At the r²SCAN on r²SCAN+rVV10 geometries level, a Xe atom (bonded to Cu of the surface) of reacted XeF2 (split into Xe (on Cu) and 2 × F (on Cu)) on clean (100) surface of copper (coverage 0.99 per nm²) (remark: other products may be lower) shows a Bader charge on Xe in the ground state of 0.04 e, a Bader charge on Xe in the core-hole state, including the charge of the hole of 0.84 e and an increase in the adsorbate's Bader electron population with the core hole (an overestimate of the charge transfer) of 0.26.